Computed values

r²SCAN gives BeSiN₂ [Pmc2₁, no. 26] an energy of formation of -1.39 eV per atom.
r²SCAN gives Cu₅Eu [P6/mmm, no. 191] an energy of formation of -0.11 eV per atom.
r²SCAN+rVV10 gives ThP₂S₆ [P4₂/m, no. 84] an energy of formation of -0.99 eV per atom.
PBE predicts that NaBrF4 [I4/mcm] has an energy of formation of -1.59 eV per atom.
r²SCAN+rVV10 predicts that CsRb2PdF5 [P4/mbm] has an energy of formation of -2.54 eV per atom.
r²SCAN predicts that boron subarsenide (B₆As) has an energy of formation of -0.21 eV per atom.
r²SCAN+rVV10 gives CrOF₂ [Cc, no. 9] an energy of formation of -2.58 eV per atom.
PBE predicts that Ag₂Sr [Imma, no. 74] has an energy of formation of -0.31 eV per atom.
PBE gives LiBeBH₆ [Cc, no. 9] an energy of formation of -0.19 eV per atom.
r²SCAN predicts that MnCoS₂ [R3m, no. 160] has an energy of formation of -0.78 eV per atom.
r²SCAN predicts that LuTi2Se4 [C2/m] has an energy of formation of -1.57 eV per atom.
r²SCAN predicts that BeMgLiH₅ [P1̄, no. 2] has an energy of formation of -0.26 eV per atom.
r²SCAN+U predicts that VCoO₄ [Cmcm, no. 63] has an energy of formation of -1.81 eV per atom.
PBE predicts that Co₃O₄ [Fd3̄m, no. 227] has an energy of formation of -1.02 eV per atom. As measured, Co3O4 (Fd-3m) has a formation enthalpy of -891 kJ/mol.
r²SCAN+U gives Cr₂O₃ [P2₁2₁2₁, no. 19] an energy of formation of -2.21 eV per atom. As measured, Cr2O3 (R-3c) has a formation enthalpy of -1139.7 kJ/mol, or -2.3624 eV/atom (298 K).
PBE predicts that SnIn₃Y₄ [Im3̄m, no. 229] has an energy of formation of -0.53 eV per atom.
r²SCAN gives defect chalcopyrite In₂CdTe₄ an energy of formation of -0.51 eV per atom.
r²SCAN predicts that CuTlF₃ [Pm3̄m, no. 221] has an energy of formation of -1.87 eV per atom.
PBEsol gives Sn₄Ni₅CoZr₄ [P4̄2m, no. 111] an energy of formation of -0.56 eV per atom.
vdW-DF3-opt2 predicts that SrIBr [Pnma, no. 62] has an energy of formation of -2.00 eV per atom.
PBE gives ZnMgGd₂ [Fm3̄m, no. 225] an energy of formation of -0.19 eV per atom.
PBE predicts that Fe₃Lu₂Si [P6₃/mmc, no. 194] has an energy of formation of -0.41 eV per atom.
HSE06 predicts that KCrBr3 [Pnma] has an energy of formation of -1.43 eV per atom.
r²SCAN predicts that BeSrH₄ [I4₁/amd, no. 141] has an energy of formation of -0.46 eV per atom.